Computed values

[HSE] beta-N4Si3 (#176), C_i, charge -1, spin 1/2, about Cs symmetry, nucleus: Si with 5 N at 1.76 to 1.94 Å, 1.9 Å from the atom with the most spin (remark: the isotropic part lacks core polarization): ²⁹Si A-tensor principal component of least magnitude = 22.8 MHz, ²⁹Si hyperfine parameter A2 (principal values ordered by magnitude) = 23.3 MHz, largest-magnitude principal component of A(²⁹Si) = 23.9 MHz
[HSE] 4H-SiC (P63mc), B on C's site next to B on Si's site, 4H polytype, charge -1, spin 1/2, on the hexagonal site of Si and the quasi-cubic site of C, about Cs symmetry, nucleus: Si with 4 C at 1.89 to 1.92 Å, 3.05 Å from the atom with the most spin (remark: the isotropic part lacks core polarization): ²⁹Si A-tensor principal component of least magnitude = -7.97 MHz, ²⁹Si hyperfine parameter A2 (principal values ordered by magnitude) = -8.89 MHz, largest-magnitude principal component of A(²⁹Si) = -15.6 MHz
[HSE] c-Si, nearest-neighbor Au_Si–N_Si pair, charge +1, spin 1/2, about C1 symmetry, nucleus: Si with 4 Si at 2.35 to 2.36 Å, 3.76 Å from the atom with the most spin (remark: the isotropic part lacks core polarization): ²⁹Si A-tensor principal component of least magnitude = -11.8 MHz, ²⁹Si hyperfine parameter A2 (principal values ordered by magnitude) = -12.5 MHz, largest-magnitude principal component of A(²⁹Si) = -26.5 MHz
[HSE] α-quartz O2Si, nearest-neighbor C_Si–P_Si pair, charge 0, spin 1/2, about C1 symmetry, nucleus: Si with 4 O at 1.61 to 1.62 Å, 2.89 Å from the atom with the most spin (remark: this charge is never the stable one; the isotropic part lacks core polarization): ²⁹Si A-tensor principal component of least magnitude = -7.13 MHz, ²⁹Si hyperfine parameter A2 (principal values ordered by magnitude) = -7.90 MHz, largest-magnitude principal component of A(²⁹Si) = -13.0 MHz